DFT (PBEsol) predicts that monoclinic CuBOSe (Cc, #9) (remark: doubtful) has a static relative permittivity of 16.

r2SCAN meta-GGA predicts that BeZn3S4 (Amm2) has a static relative permittivity of 8.

r2SCAN meta-GGA gives rhombohedral Mg2Zn2SeTe3 (R3m, #160) a static relative permittivity of 9.

DFT (PBEsol) gives orthorhombic Ca2RbCl5 (Immm, #71) a static relative permittivity of 9.

r2SCAN meta-GGA gives tetragonal AuK2H5 (I4mm, #107) a static relative permittivity of 6.

DFT (PBEsol) predicts that tetragonal PbSr4Te5 (I4/m, #87) has a static relative permittivity of 25.

r²SCAN+D3(BJ) predicts that cubic AuScSr2O6 (Fm-3m, #225) has a static relative permittivity of 26.

r2SCAN meta-GGA predicts that triclinic Pt2IBr3 (P1, #1) has a static relative permittivity of 7.

DFT (PBEsol) gives AgAsSnS4 (Imma) (remark: doubtful) a static relative permittivity of 34.

r2SCAN meta-GGA predicts that tetragonal indium orthotantalate (I4_1/a, #88) has a static relative permittivity of 68.

DFT (PBEsol) gives orthorhombic Al3InPAs3 (Pmm2, #25) (-1% uniaxial strain along [010]) (remark: doubtful) a static relative permittivity of 12.

DFT (PBEsol) gives rhombohedral PdSrH6 (R-3m, #166) (-2.25% uniaxial strain along [0001]) a static relative permittivity of 14.